DFT results

[PBE] Hf2Ta2S4TeSe3, sheet: energy of mixing from HfTaS2Se2 and HfTaS2Te2 as such sheets = 1.196 meV/atom
[PET-OMat-S (machine-learned potential)] TaHfS₂TeSe, freestanding sheet: energy of mixing from HfTaS2Se2 and HfTaS2Te2 as such sheets = 1.952 meV/atom